Calculated properties

titanium orthosilicate [Cmmm] by WC -> electron effective mass 0.82 m_e
AlGaAsP [Pmm2], +1.2% (010) biaxial strain by PBE -> electron effective mass 0.10 m_e